Calculated properties

The (11-20) facet of GeHfO3 (space group R3m) (8.6 Å thick) was studied in EV93, where its ionization potential equals 5.49 eV.
Hf2Au3 (space group I4/mmm) was studied in r²SCAN, where its lattice constant a equals 3.494 Å, its lattice constant c equals 15.41 Å, its density equals 16.73 g/cm³, its mean distance to the nearest neighbour equals 2.876 Å and its shortest distance between two atoms equals 2.852 Å.